Calculated properties

cubic ZrAl₃ / r²SCAN / electronic DOS in a window of about ±0.2 eV centered on the Fermi energy: 0.435 states/eV per atom / modulus of rigidity (Hill average): 74.65 GPa / VRH Young's modulus: 183.1 GPa / elastic stiffness c11: 197.4 GPa / elastic stiffness c12: 68.68 GPa / elastic stiffness c44: 82.40 GPa; vs lab value: ZrAl3 (tetragonal, I4/mmm): Young's modulus = 196 GPa